DFT results

C₆HBr₂N₃O₆ (C2), at 1.5 gigapascals
functional: r2SCAN+D3(BJ)
computed energy gap: 2.55 eV

hexagonal ditungsten trinitride, at 6 gigapascals
functional: HSE06+D3(BJ)
computed energy gap: 0.00 eV

BaSrScTiO₆ (F4̄3m)
functional: hybrid DFT (HSE06)
computed energy gap: 0.00 eV

Pb₅SnSe₆ (P3̄m1), uniaxial strain ∥ [0001]: +3%
functional: hybrid DFT (HSE06)
computed energy gap: 0.36 eV

Al₂PAs (Pmn2₁), uniaxial strain ∥ [010]: +2.4%
functional: GW (G0W0 from HSE06)
computed energy gap: 2.24 eV

In3Al3P4As2 (P3m1)
functional: DFT (r2SCAN)
computed energy gap: 1.40 eV

Hg₄ZnSe₄Te (Imm2)
functional: GAM
computed energy gap: 0.00 eV

MnFe3PdPt5 (Pmm2), on the lattice of MnFe3PdNi5
functional: DFT (PBEsol)
remark: doubtful
computed energy gap: 0.00 eV